Q: What does HSE06 on r2SCAN geometries give for an O atom (bonded to 2 In, 1 Ga and 1 Zn; 3.05 Å from the defect) at an O vacancy holding two H (charge +2; as one H on metal and a hydroxyl; the missing O was bonded to 3 In and 1 Zn; nearest metals In at 2.1 Å, In at 2.1 Å, In at 2.6 Å, Zn at 2.7 Å and Ga at 3.2 Å) in amorphous InGaZnO₄ generated with a cooling rate of 3 K/ps (remark: such values missed their lab check; a learned potential made the glass; the sign means little, as η is near 1)?
A: The C_Q(¹⁷O) is 2.01 MHz.